DFT results

compound & symmetry & case & method & remark & result \\
\hline
RhIr3Si2 & P-4m2 & - & r2SCAN & - & ρ_calc 13.90 g/cc; decomposition energy (negative if stable) 40 meV/atom; cohesive energy Ec 6.61 eV/atom; total density of states (TDOS) at EF 0.78 per eV per atom \\
hexagonal Sb₃SiTi₅ & #193 & - & r2SCAN & - & G 78 GPa; modulus of elasticity 193 GPa \\
cubic ordered Ga₀.₇₅Al₀.₂₅P & #215 & - & HSE06 & - & calculated smallest valence-to-conduction band separation at the same k-point 2.31 eV; calculated E_gap with SO coupling 2.26 eV \\
ZrRuIr2 & P4/mmm & - & r2SCAN & - & ρ_calc 15.55 g/cc; decomposition energy (negative if stable) 50 meV/atom; cohesive energy Ec 7.16 eV/atom; total density of states (TDOS) at EF 1.02 per eV per atom \\
monoclinic Ba₃Ge₈O₂₇Si₄ & #5 & - & HSE06 & - & magnetic moment 0.00 μB/atom \\
K2Pt8P & Amm2 & (011) surface & PBEsol & - & surface formation energy 1.24 J/m² \\
(1 0 0)-oriented orthorhombic Sc-Rh-Al compound ScRh₅Al₇ surface & #44 & - & PBEsol & - & vacuum work function 4.00 eV \\
tetragonal ordered AcTe₀.₅Se₀.₅ & #141 & - & r²SCAN+rVV10 & - & ΔEf -1.93 eV/atom \\
orthorhombic tungsten technetium silicide (W₇TcSi₂) & #51 & - & r2SCAN & - & cell volume per atom 15.0 Å^3/atom \\
α-terbium metaborate & - & - & r2SCAN & - & ρ_calc 4.97 g/cc; decomposition energy (negative if stable) 25 meV/atom \\
trigonal lithium metagallate (LiGaO₂) & #164 & - & r²SCAN+rVV10 & - & G 33 GPa; modulus of elasticity 92 GPa \\
(101̄3)-oriented hexagonal Sc-Pb compound ScPb₂ surface & #180 & - & r2SCAN & - & vacuum work function 3.90 eV \\
trigonal Li-Mg-Ni-Zn compound LiMgNiZn₃ & #156 & - & HSE06 & - & ρ_calc 5.61 g/cc; decomposition energy (negative if stable) 59 meV/atom \\
orthorhombic nickel platinum oxide (Ni₄PtO₆) & #70 & - & r²SCAN+U & - & magnetic moment 0.00 μB/atom \\
cubic ordered BaHf₀.₅Zr₀.₅O₃ & #225 & neutral missing oxygen atom & HSE06 & - & change in total supercell magnetisation on introducing a vacancy 0.00 Bohr magnetons \\
monoclinic tungsten(IV) oxide (WO₂) & #4 & (0 2 3) surface & r²SCAN+U & may be polar & surface formation energy 1.76 J/m² \\
orthorhombic scandium rhodium oxide (ScRhO₃) & #73 & - & r2SCAN & - & ΔEf -2.29 eV/atom \\
Ge2MoN4 & R3m & - & r2SCAN & - & energy cost of the most favourable interchange of two atoms of different species 6.88 eV \\
rhombohedral Mg-Ru-Zn compound Mg₂RuZn₃ & #166 & - & r2SCAN & - & compression modulus 102 GPa \\
monoclinic neodymium silver chloride (NdAgCl₄) & #15 & - & r²SCAN+rVV10 & - & cell volume per atom 25.4 Å^3/atom \\
orthorhombic zinc titanium nitride (ZnTi₆N₄) & #63 & neutral missing nitrogen atom & r2SCAN & - & change in total supercell magnetisation on introducing a vacancy 0.00 Bohr magnetons \\
monoclinic aluminum tin oxide (Al₆SnO₁₁) & #12 & - & r2SCAN & - & compression modulus 175 GPa \\
monoclinic potassium bismuth oxide (K₃BiO) & #8 & (2 2 1̄) surface & r²SCAN+rVV10 & may be polar & surface formation energy 0.34 J/m² \\
(0 0 1)-oriented monoclinic C₆Ga₂Mg₄Mo₆Ta₃ surface & #12 & - & the study of adsorption in HSE06+D4 (starting from r²SCAN's structures) & - & energy change on carbon adsorption using the HSE06 hybrid functional with Grimme's D4 dispersion 3.89 eV; energy change on oxygen adsorption using the HSE06 hybrid functional with Grimme's D4 dispersion -0.87 eV; HSE06+D4 adsorption energy difference (C minus O) 4.76 eV \\